hexagonal NiAs(10-10)/orthorhombic RuGa2(111) by r2SCAN+rVV10 -> shortest distance across 2.37 Å, interface dipole 0.41 eV
Hf0.8Sc0.2O1.9/4H-SiC interface by r²SCAN (remark: a learned potential made the glass) -> insulator density 7.743 g/cm³, insulator's optical permittivity 3.948
Y0.7Ta0.3O1.8/4H-SiC interface by r2SCAN with hybrid band edges (remark: a learned potential made the glass) -> hole barrier 2.454 eV
AlB2-type YSi2(10-11)/monoclinic Nb2O5(100) by r2SCAN+rVV10 -> shortest distance across 1.70 Å, interface dipole -0.89 eV